Simulation summary

* AgO2 [Pnnm]: r2SCAN meta-GGA calculated Eg 0.0 eV
* cubic CaYPt₂ [#225]: r2SCAN meta-GGA ΔHf -1.1 eV per atom
* tetragonal SrHfN₂ [#129]: HSE06 hybrid DFT calculated direct band gap 2.65 eV, mass density 7.33 g/cc, formation energy with respect to competing phases -92 meV atom⁻¹
* BaB2S4 [P4/nbm], temperature: 300: r2SCAN+rVV10 lattice contribution to the thermal conductivity at room temperature, maximized over direction (Boltzmann equation, r2SCAN functional) 19.69 W m-1 K-1, κ_lat along the lowest-conductivity axis (T = 300 K, r2SCAN+rVV10) 3.18 W m-1 K-1, lattice thermal conductivity anisotropy κ_max/κ_min at room temperature (dispersion-corrected r2SCAN) 6.2, isotope-pure κph at room temperature, averaged over directions (BTE, r2SCAN) 9.12 W m-1 K-1, r2SCAN+vdW average phonon linewidth-to-frequency ratio at room temperature 1.5 %, wave-like tunneling fraction of the lattice thermal conductivity at room temperature from the Boltzmann transport equation with r2SCAN 2 %
* tetragonal BaIn₂Ga₂ [#139]: r2SCAN, from the optical spectrum plasma frequency of the Drude term 4.09 eV
* orthorhombic TbFeC₂ [#38]: r2SCAN meta-GGA bulk elastic modulus 156 GPa
* Sc2MoReC4 [P-6m2]: DFT (PBEsol) magnetic moment 0.0 Bohr magnetons per atom
* TaSbAs [C2/m]: r2SCAN meta-GGA atomic volume 20 Å³/atom
* rhombohedral Zn₃InGaS₅ [#160]: r2SCAN+rVV10 Debye velocity vD 2.66 km/s, fastest elastic wave speed in any crystal direction 5.13 km/s, speed of the slowest acoustic mode in its slowest direction 2.16 km/s, Zac (polycrystalline) 21.6 MRayl, Cahill minimum thermal conductivity κ_min at room temperature 0.67 W m-1 K-1
* hexagonal Zr₆FeBi₂ [#189]: r2SCAN meta-GGA mass density 8.44 g/cc, formation energy with respect to competing phases -18 meV atom⁻¹, cohesive energy Ec 5.16 eV per atom, total density of states (TDOS) at EF 0.63 per eV per atom
* cubic RhAsTe [#198]: r2SCAN+rVV10 ΔHf -0.6 eV per atom
* orthorhombic K₂MoSe₄ [#62]: r2SCAN+rVV10 frequency of the lowest-lying optical mode 21 1/cm, frequency of the highest optical mode at the Γ point (LO–TO splitting included) 367 1/cm, in-phase vibration frequency of K and its periodic replicas 98 1/cm
* rhombohedral HgIn₂Ga [#166]: r2SCAN meta-GGA mass density 8.59 g/cc, cohesive energy Ec 1.99 eV per atom, total density of states (TDOS) at EF 0.385 per eV per atom
* orthorhombic Ba₂GeS₃F₂ [#62]: DD-r2SCANH with spin-orbit coupling DD-r2SCANH minimum direct gap minus fundamental gap 0.27 eV
* rhombohedral CsGeAs₃O₆ [#146]: r2SCAN meta-GGA CBM effective mass 1.80 m₀
* cubic HgAl₂Se₄ [#227]: DD-r2SCANH with spin-orbit coupling calculated Eg 1.5 eV
* SrPd2Al2 [I4/mmm]: r2SCAN, from the optical spectrum plasma frequency of the Drude term 5.93 eV
* tetragonal Zr₂AuH₂ [#139]: r2SCAN meta-GGA magnetic moment 0.0 Bohr magnetons per atom
* orthorhombic K₂Hg₃Se₄ [#72]: DD-RSH-CAM with spin-orbit coupling calculated minimum direct energy gap less the fundamental gap with the dielectric-dependent range-separated hybrid DD-RSH-CAM 0.13 eV
* hexagonal Li₃Mg₃Al₂Si [#189]: r2SCAN meta-GGA magnetic moment 0.0 Bohr magnetons per atom
* Ge2Sb2Te5 [R-3m], start: r²SCAN: derived from G₀W₀@r2SCAN distance of the one-shot GW band gap from 0.8 eV 0.09 eV
* orthorhombic lithium zinc vanadate [#63]: r2SCAN meta-GGA mass density 3.96 g/cc, formation energy with respect to competing phases 87 meV atom⁻¹, cohesive energy Ec 4.96 eV per atom [measured: LiZnVO4 (spinel, Fd-3m): density = 4.34 g/cm³ (high-pressure spinel form, X-ray density)]
* cubic sodium orthotantalate [#217]: r2SCAN meta-GGA (remark: without LO-TO splitting) ω_max(Γ) 792 1/cm
* monoclinic cupric sulfide [#8]: anisotropic Eliashberg theory in PBEsol critical temperature within the anisotropic Migdal–Eliashberg formalism 0.0 K [measured: CuS (CuS type (hexagonal), P63/mmc): superconducting temperature = 1.62 K]
* tetragonal K₂NbSbO₆ [#139]: r2SCAN, of the electrons alone, at long wavelengths refractive index 2.148, n_max − n_min 0.020
* tetragonal NaMgIn₂ [#129]: phonons alone in PBEsol, at 300 K electron λ_mfp(300 K) 12.3 nm
* rhombohedral Li₂TeI₆ [#148]: r2SCAN+rVV10 magnetic moment 0.0 Bohr magnetons per atom
* tetragonal KBr₂Cl [#123], gap: HSE06, wavelength: 589, thickness: 500: r2SCAN+rVV10 with independent particles and HSE06's gap ion-clamped dielectric constant within the independent-particle approximation (IPA) 3.50
* orthorhombic Bi₂GaReO₈ [#38]: HSE06 hybrid DFT calculated Eg 4.4 eV
* tetragonal ZnBe₂I₄Br₂ [#122]: r2SCAN+rVV10 mh* along the heaviest direction 10.85 m₀, VB1–VB2 splitting at the VBM 0.05 eV, smallest vertical gap to the next band up among states near the conduction band edge 0.09 eV, minimum splitting between the top two valence bands near the VBM 0.00 eV, energy separation between the CBM and the opposite-spin conduction band edge 0.00 eV, absolute VBM offset between spin channels 0.00 eV
* ZrNb2O6F2 [Cm]: r2SCAN meta-GGA ε∞ 4.57
* hexagonal RbK₃Te₄ [#187]: r2SCAN meta-GGA atomic volume 45 Å³/atom